Computed values

* neutral Be atom interacting with a neutral Cd atom in vacuum, lowest electronic state found, classical scattering, repulsive part of the potential, vs. center-of-mass energy: scalar-relativistic PBE0 (remark: not checked against measurements) diffusion cross section at 100 eV 2.37 Å², diffusion cross section at 300 eV 1.30 Å², diffusion cross section at 1000 eV 0.566 Å², diffusion cross section at 3000 eV 0.237 Å²